Simulation summary

1. Pt3Cu2 (R-3m): DFT-PBEsol bulk modulus K 241 GPa
2. Rh2Sn (No. 62), (110) face, d_slab = 5.0 Å: DFT-PBEsol surface energy σ 1.8 J/m²
3. Ag4Cu (No. 12): DFT-r2SCAN cell volume per atom 16 A^3/atom
4. Y3Pt4Ge4 (No. 12), neutral Y self-interstitial, 33-atom supercell, elemental reference states: vdW-DF2 (remark: doubtful: it includes the strain energy of another functional's geometry) formation enthalpy 3.9 eV
5. WMo3N2 (No. 115), neutral vacancy on the Mo sublattice (site 2 of 3), 24-atom supercell, elemental reference states: MACE-MPA-0 (machine-learned potential) formation enthalpy 1.2 eV
6. MgV5Ru6, (001) slab, film thickness ~13 Å, {110}-oriented with respect to the parent cubic axes, Os in place of the outermost Ru: HSE03 average DOS within approximately ±0.2 eV of the Fermi level 0.557 states/eV per atom
7. D019 Fe3Ga (No. 194), Cr dopant on a Fe site, 1/18 substitution: DFT-r2SCAN (remark: doubtful) substitution energy 0.6 eV
8. Ba2CdP2 (No. 36), (100) face, d_slab = 8.9 Å: DFT-r2SCAN IP 3.3 eV